Calculations on K3Sb in P63/mmc (at 4.5 GPa) with HSE yield a calculated minimum direct energy gap of 1.445 eV. When K3Sb (hexagonal, P63/mmc) is measured, the band gap is 1.1 eV (n-type photocathode).

With Stillinger-Weber (force field), we obtain for Cd3ZnSe4 in No. 6 a lowest optical phonon frequency at Γ (imaginary shown as negative) of 72.77 1/cm.